DFT results

Formula & Symmetry & Method & Result \\
\hline
Sr8HfIr4Ta3O24 & P-1 & r2SCAN & E_form -2.69 eV/atom \\
CuInTe₂ (copper indium telluride) & I-42d, tetragonal & r2SCAN+rVV10 & net magnetic moment μ 0.00 μB per atom \\